Simulation summary

| formula | symmetry | case | method | remark | substitution energy [eV] |
|---|---|---|---|---|---|
| ordered Mg<sub>0.75</sub>Cd<sub>0.25</sub>Se | P-43m, cubic | Cu dopant on a Cd site, 1 in every 8 substituted | BLYP | doubtful: it includes the strain energy of another functional's geometry | 2.10 |
| LaNiPt<sub>4</sub> | P-31m, trigonal | Ir dopant on a Pt site (6-fold site), 1 in every 24 substituted | HSE06 hybrid DFT | - | 1.04 |